{"formula": "a-SiO₂ model B with B migrating along O-Si(IV)-O around site 1 (Si-O-Si = 117° and 130°)", "xc": "PET-MAD (a learned potential)", "energy after the jump minus energy before [eV]": -0.622, "activation barrier Ea for the diffusion jump [eV]": 1.12}
{"formula": "Cu Σ3(111) grain boundary with a vacancy at the loose site and substitutional S at the tight site (3-fold supercell)", "xc": "LDA (CP2K, unrelaxed, minimal basis)", "specific resistance γR [fΩ m²]": 0.7777}
{"formula": "C-doped Cu Σ11(113) grain boundary (interstitial site 1, 4-fold cell)", "xc": "PET-MAD (a learned potential, grain ang: 16, relaxed ang: 12)", "per-defect segregation energy [eV]": -0.712, "interfacial energy of the grain boundary [J m⁻²]": 0.0762, "excess volume [Å]": 0.194}
{"formula": "C_Si impurity at film site 10 in wide sample 10 of the Si/a-Ti₀.₅₀Si₀.₅₀ interface (local coordination 4 Ti + 3 Si)", "xc": "a tunnelling model on r2SCAN (VASP, relaxed)", "log10(contact resistivity in ohm-cm²)": -9.10}
{"formula": "gallium moving along the O-Al-O linkage formed by aluminum substitution for Si⁴⁺ in model C of a thick interface between Si(001) and SiO₂ (around site 3, Si-O-Si angles of 129° and 147°)", "xc": "PET-MAD (a learned potential)", "energy after the jump minus energy before [eV]": -3.19, "activation barrier Ea for the diffusion jump [eV]": 0.0142}
{"formula": "Si-site S at the junction of amorphous Ti₀.₅₀(Si,Ge)0.50 with Si₀.₅Ge₀.₅ (wide sample no. 1, plane 2, site no. 2, local environment: 2 Ge, 2 Si)", "xc": "PET-MAD (a learned potential, unrelaxed)", "impurity segregation energy from the bulk [eV]": -0.997}
{"formula": "S hopping along Ge(for Si²⁺)-O-Si³⁺ at a Si(111)/SiO2 interface, model C (across 45: Si-O-Si 164°)", "xc": "PET-MAD (a learned potential)", "energy after the jump minus energy before [eV]": 0.490, "activation barrier Ea for the diffusion jump [eV]": 0.879}
{"formula": "P dopant in a void of the amorphous Ti₀.₅₀(Si,Ge)0.50 contact layer on Si₀.₅Ge₀.₅ (wide sample 3, site 1, coordinated by 1 Ti, 3 Ge and 3 Si)", "xc": "r2SCAN (VASP, unrelaxed)", "impurity segregation energy from the bulk [eV]": 1.82, "electron SBH shift [eV]": -0.058}
{"formula": "O* on the Zr(0001)-supported Hf monolayer with +2.2% applied strain", "xc": "r2SCAN (our DFT code)", "O chemisorption energy at 1/4 ML [eV]": -6.58, "ΔΦ at 1/4 ML [eV]": -0.20}
{"formula": "Mo Σ11(332) grain boundary with C at interstitial site 1", "xc": "LDA (Quantum ESPRESSO, on a learned potential's structure)", "per-defect segregation energy [eV]": -2.20, "interfacial energy of the grain boundary [J m⁻²]": 0.36}
{"formula": "O hopping along Si³⁺-CH2(for O)-Si⁴⁺ at a Si(001)/SiO2 interface, model A (across 1: Si-O-Si 118°)", "xc": "HSE06 (VASP, on a learned potential's structure)", "ΔEf referenced to the same atom in the Si crystal [eV]": 1.35, "activation barrier Ea for the diffusion jump [eV]": 1.27}
{"formula": "In for Si in plane 2 (site 3, with 2 Ni, 2 Ge and 2 Si as neighbours) at a contact of amorphous Ni0.50(Si,Ge)0.50 on Si0.5Ge0.5, sample 3", "xc": "r2SCAN (VASP, relaxed)", "impurity segregation energy from the bulk [eV]": -0.413, "electron SBH shift [eV]": -0.0312, "dopant-induced volume change [Å^3]": 6.06}
{"formula": "B-doped Ru (11-22) GB (interstitial positions 1, 2 and 3 occupied)", "xc": "PET-MAD (a learned potential)", "per-defect segregation energy [eV]": -1.06, "excess volume [Å]": 0.808}
{"formula": "Σ5(210) CSL boundary of Cu (cell enlarged 2-fold) hosting O in interstitial cavity 1", "xc": "LDA (SIESTA, unrelaxed, minimal basis)", "specific resistance γR [fΩ m²]": 0.5619}
{"formula": "Sb_Ge at the a-Ti₀.₅₀(Si,Ge)0.50/Si₀.₅Ge₀.₅ contact (plane 4, site 3, 1 Ge + 3 Si neighbours, sample 4)", "xc": "r2SCAN (VASP, relaxed, force limit: 0.01, spin orbit: False)", "impurity segregation energy from the bulk [eV]": -0.408, "electron SBH shift [eV]": -0.475, "dopant-induced volume change [Å^3]": 10.5}
{"formula": "monolayer Re/Pd(111) surface with adsorbed oxygen", "xc": "PET-MAD (a learned potential)", "O chemisorption energy at 1/4 ML [eV]": -4.62, "O adsorption energy (θ = 1/4 → 1/2 ML) [eV]": -4.38, "oxygen adsorption energy for the coverage step from 1/2 to 1 ML [eV]": -3.88, "perpendicular O vibrational frequency at 1/4 ML [cm^-1]": 498}